DFT results

gaseous TeHF, name: fluorohydridotellurium by ωB97M-V without VV10//ωB97X-D3(BJ) (remark: not checked against measurements) -> mean static electronic polarisability 6.02 Å^3
TaSi2 in P6222, hexagonal, Cl-for-Si substitution (Cl_Si) by DFT (r2SCAN) (remark: not checked against measurements) -> E_f − E_f,min for Cl sites, Ta-rich limit bounded by zero native defect formation energy 0.00 eV, E_f − E_f,min for Cl sites, Si-rich limit bounded by zero native defect formation energy 1.31 eV, formation energy relative to the most stable Cl site, at the midpoint of the chemical potential range 0.00 eV